Simulation summary

rev-vdW-DF2 gives MoCl5 adsorbed on Mo(110) precovered with 5.3 Cl per nm² (1.12 nm² cell) (remark: the layer rearranges into a higher form than its reference, and a lower one may exist; it may split as it lands) a total net Bader charge summed over the adsorbate atoms of -1.50 e, an adsorption-induced work function change of 0.95 eV and a highest harmonic vibrational frequency of the adsorbate of 326 cm⁻¹.
r2SCAN+rVV10 predicts that SiH(NMe2)3 adsorbed on bare Ni(111) (non-dissociative adsorption, θ = 1.20 nm⁻²) (remark: at best metastable, as a reacted form is lower in r2SCAN+rVV10) has a q_ads (Bader, net) of 0.10 e, a work function change upon adsorption of -1.50 eV and an unsigned net spin moment of the adsorbate by Hirshfeld population analysis of 0.05 Bohr magnetons.
rev-vdW-DF2 gives BN(C(CH₃)(NCH₃))(CH₃)(ads) on Ru(0001) a total net Bader charge summed over the adsorbate atoms of 0.06 e, a ΔWF on adsorption, 1.02 nm² per adsorbate of -1.71 eV and a highest harmonic vibrational frequency of the adsorbate of 3068 cm⁻¹.
rev-vdW-DF2 gives CH3CO adsorbed on Al-terminated RuAl(100) a total net Bader charge summed over the adsorbate atoms of -1.03 e, a ΔWF on adsorption, 1.07 nm² per adsorbate of -0.02 eV and a highest harmonic vibrational frequency of the adsorbate of 3013 cm⁻¹.
rev-vdW-DF2 predicts that SiF₂I adsorbed on Si-terminated t-WSi₂(112) (remark: some starts fell apart, so it may be short-lived) has a total net Bader charge summed over the adsorbate atoms of -0.27 e, a ΔWF on adsorption, 1.24 nm² per adsorbate of 0.43 eV and a highest harmonic vibrational frequency of the adsorbate of 877 cm⁻¹.
rev-vdW-DF2 predicts that CO₂ adsorbed on the Rh(111) surface precovered with 11.9 × 10^14 F atoms/cm² (surface cell area 1.01 nm²) has a total net Bader charge summed over the adsorbate atoms of 0.10 e, an adsorption-induced work function change of -0.37 eV and a highest harmonic vibrational frequency of the adsorbate of 2341 cm⁻¹.
r2SCAN+rVV10 gives EtOH adsorbed on fluorinated monoclinic HfO2(-111), with 18.3 F per nm² (non-dissociative adsorption, θ = 0.76 nm⁻²) (remark: the surface is metastable, as it has a lower form; a bond of the surface opens) a q_ads (Bader, net) of 0.10 e and an adsorbate-induced shift of the vacuum level of -0.59 eV.
r2SCAN+rVV10 gives W(CO)6 adsorbed on a free monolayer of h-BN (coverage 0.74 per nm², intact) a q_ads (Bader, net) of -0.02 e and an adsorbate-induced shift of the vacuum level of 0.00 eV.